Calculated properties

Q: What does optB88-vdW//rev-vdW-DF2 give for the reaction RhO(CH2CHCH2)* → Rh(CH2CHCH2)* + O* on Rh(211) (remark: the same calculation in rev-vdW-DF2 missed its lab check)?
A: The forward barrier Ea,fwd, referenced to the adsorbed reactant is 0.37 eV.

Task: estimate the optB88-vdW//rev-vdW-DF2 result for cyclo[C(CHC)CCCHCHCH]* → cyclo[C(CC)CCCHCHCH]* + H* on Mo(321) (remark: the same calculation in rev-vdW-DF2 missed its lab check).
Answer: forward barrier Ea,fwd, referenced to the adsorbed reactant 1.04 eV